Simulation summary

When As2 B3 In1 P1 Sb1 (Pm) is calculated with PET-MAD-S 1.6 (machine-learned potential) (remark: without LO-TO splitting), the ω_max(Γ) is 759 cm⁻¹.
We ran DFT-PBEsol on SrMnF6 (strontium manganese fluoride) (R-3m) (remark: without LO-TO splitting) and found that its ω_max(Γ) is 615 cm⁻¹.
When intermetallic WMo2Cr (F-43m) ((001) biaxial strain, ε = -0.75%) is calculated with MACE-MPA-0 (machine-learned potential) (remark: without LO-TO splitting), the ω_max(Γ) is 256 cm⁻¹.
We ran PET-OMAD-S (machine-learned potential) on HfZr2GeO8 (C2/m) (remark: without LO-TO splitting) and found that its ω_max(Γ) is 771 cm⁻¹.